In2MgSiO6 (No. 187) by PBEsol => calculated band gap Eg 0.43 eV
Al2Ta3Ti3C4 (No. 164), +1.5% [1-100]/[0001] shear strain by r2SCAN => calculated band gap Eg 0.00 eV
PtMnTe2 (No. 51) by HSE06 => calculated band gap Eg 0.00 eV
ordered Si0.25Ge0.75 (No. 115) by HSE06 => calculated band gap Eg 0.94 eV